First-principles data

1. Sr2CoTcO6 (I4/m), (100) surface, 8.2 Å film: HISS (remark: not the ground state) calculated bandgap 2.07 eV
2. PbSnSSe (Pm), sheet, 1 layer: HSE06 hybrid DFT calculated bandgap 1.35 eV
3. SrH₂PbO₂Br₂ (Cm): TM calculated bandgap 3.30 eV
4. Co₂RhNi₂Al₅ (Amm2): SCAN calculated bandgap 0.00 eV
5. Rh3In (I4/mmm), (100) surface, 3.9 Å film: HSE06 hybrid DFT calculated bandgap 0.00 eV
6. Cs₂Tl₃Cl₅ (C2/m), (100) facet, 6.7 Å thick: HISS calculated bandgap 4.53 eV
7. Hf₂PtAu, (001) thin film, about 13 Å thick, orientation given in the ordered crystal's axes, with zirconium in place of the outermost hafnium: v2-sregTM calculated bandgap 0.00 eV
8. Zr₂Si (P6̄2m), (101̄0) facet, 12.7 Å thick: HSEsol calculated bandgap 0.00 eV [experiment: bulk Zr2Si (tetragonal, I4/mcm): band gap 0 eV (metallic, no gap)]